Task: estimate the DFT (PBEsol) result for ordered MgS0.5Se0.5 (space group No. 115) (under biaxial strain of +0.5% in the (100) plane).
Answer: lowest optical phonon at the zone centre (negative if imaginary) 96.50 cm⁻¹, mean lattice thermal conductivity at 300 K 15.33 W/(m K), lattice thermal conductivity across the c axis at 300 K 16.55 W/(m K), lattice thermal conductivity along the c axis at 300 K 12.90 W/(m K) and mean lattice thermal conductivity at 300 K with a single isotope of each element 16.25 W/(m K)

Q: What does DFT-LDA give for BaCuAs (space group P-6m2)?
A: The lowest optical phonon at the zone centre (negative if imaginary) is 102.1 cm⁻¹.

Task: estimate the HSE06+D3(BJ) result for Bi2S2Te (space group No. 12) (+0.75% [100] uniaxial strain).
Answer: lowest optical phonon at the zone centre (negative if imaginary) 47.91 cm⁻¹

Q: What does SevenNet-l3i5 (machine-learned potential) give for CoSiTi (space group No. 129) (P = 15 GPa)?
A: The lowest optical phonon at the zone centre (negative if imaginary) is 142.9 cm⁻¹.

Task: estimate the vdW-DF2 result for KGaGeS4 (space group I-4).
Answer: lowest optical phonon at the zone centre (negative if imaginary) 72.77 cm⁻¹

Q: What does DFT (PBEsol) give for BaSrBiTaO6 (space group Cm)?
A: The lowest optical phonon at the zone centre (negative if imaginary) is -31.45 cm⁻¹.

Task: estimate the DFT (r2SCAN) result for In4GaAsBi4 (space group Imm2).
Answer: lowest optical phonon at the zone centre (negative if imaginary) 21.85 cm⁻¹

Task: estimate the DFT-LDA result for AlCu2Ta (space group No. 225).
Answer: lowest optical phonon at the zone centre (negative if imaginary) 151.5 cm⁻¹